Computed values

Se in place of Si at the interface of NiSi(101) on Si(111), 0.97×10¹⁴ per cm²
functional: r2SCAN
remark: an idealized interface; this method failed its lab check
impurity energy at the interface relative to the Si interior: -2.65 eV
segregation energy E_seg from the NiSi interior: -2.54 eV
change in the conduction-band Schottky barrier with dopant segregation (doped − undoped): -0.07 eV

In substituting for Si at the Si(001)/SiO2 interface (rough model), 1.69×10¹⁴ cm⁻²
functional: r2SCAN
remark: an idealized interface; this method failed its lab check
impurity energy at the interface relative to the Si interior: -0.42 eV

C in place of Ge at the interface of GaAs on Ge(110), 1.46×10¹⁴ per cm²
functional: HSE06
impurity energy at the interface relative to the Ge interior: -0.21 eV
change in ΔEv and ΔEc (GaAs − Ge): 0.04 eV

interfacial Sn impurity occupying the Al, Ga or In site in the In0.5Al0.5P-on-In0.5Ga0.5P(001) heterostructure, 1.55×10¹⁴ cm⁻²
functional: HSE06
segregation energy E_seg from the In0.5Ga0.5P interior: 0.02 eV
segregation energy E_seg from the In0.5Al0.5P interior: 0.00 eV
energy change on moving the impurity from the interior of In0.5Ga0.5P to the interior of In0.5Al0.5P: 0.02 eV

C in place of Ge or Si at the interface of Ge on Si(110), 1.59×10¹⁴ per cm²
functional: HSE06
impurity energy at the interface relative to the Si interior: -0.08 eV
impurity energy at the interface relative to the Ge interior: -0.26 eV
solute energy difference (germanium interior minus silicon interior): 0.18 eV
band offset shift (Ge − Si): 0.00 eV

Pt/GaAs junction, Pt(001) on GaAs(001), with Zn_Ga at the interface, 0.78×10¹⁴ cm⁻²
functional: r2SCAN
remark: the reference site may not be converged; an idealized interface; this method failed its lab check on Si and Ge
segregation energy E_seg from the GaAs interior: -0.40 eV

Ge substituting for Si at the ScSi(010)/Si(001) interface, 1.69×10¹⁴ cm⁻²
functional: r2SCAN
remark: an idealized interface; this method failed its lab check
impurity energy at the interface relative to the Si interior: -0.16 eV
segregation energy E_seg from the ScSi interior: -0.08 eV
energy to move the dopant from the silicon interior to the ScSi interior: -0.09 eV

Bi substituting for Si at the MoSi2(110)/Si(001) interface, 1.12×10¹⁴ cm⁻²
functional: r2SCAN
remark: a nearly equal site gives another shift; the reference site may not be converged; an idealized interface; this method failed its lab check
impurity energy at the interface relative to the Si interior: -1.00 eV
segregation energy E_seg from the MoSi2 interior: -3.33 eV
energy to move the dopant from the silicon interior to the MoSi2 interior: 2.33 eV

N substituting for Si at the Ti5Si3(10-11)/Si(001) interface, 1.69×10¹⁴ cm⁻²
functional: HSE06
remark: another sort of site lies lower; the contact is strongly strained; an idealized interface; the same calculation in r2SCAN failed its lab check
impurity energy at the interface relative to the Si interior: -4.57 eV
segregation energy E_seg from the Ti5Si3 interior: -3.83 eV
energy to move the dopant from the silicon interior to the Ti5Si3 interior: -0.75 eV

Si(001)/CoSi2(001) heterointerface of the sevenfold type with B atoms occupying Si sites, 1.69×10¹⁴ cm⁻²
functional: r2SCAN
remark: another sort of site lies lower; the contact is strongly strained; the reference site may not be converged; an idealized interface; this method failed its lab check
impurity energy at the interface relative to the Si interior: -0.32 eV
segregation energy E_seg from the CoSi2 interior: -1.29 eV
energy to move the dopant from the silicon interior to the CoSi2 interior: 0.98 eV

Ga in place of Ge or Si at the interface of SiO2 on Si0.75Ge0.25(001), 1.66×10¹⁴ per cm²
functional: HSE06
remark: a nearly equal site gives another shift; an idealized interface; this method failed its lab check
segregation energy E_seg from the Si0.75Ge0.25 interior: -0.08 eV

zirconium substitution for nickel at the NiSi(101)/Si(111) interface, 1.95×10¹⁴ cm⁻²
functional: HSE06
remark: another sort of site lies lower; a lone dopant may differ; an idealized interface; the same calculation in r2SCAN failed its lab check
segregation energy E_seg from the NiSi interior: -2.39 eV
change in the conduction-band Schottky barrier with dopant segregation (doped − undoped): 0.09 eV